With r2SCAN meta-GGA, we obtain for In2OSc4 in I4/mmm a contribution of {001} to the surface area of the equilibrium crystal shape (ECS) of 36.6 %.
Calculations on alpha-O8P2Zn3 with r2SCAN meta-GGA yield a magnetic moment per atom of 0.0 Bohr magnetons per atom.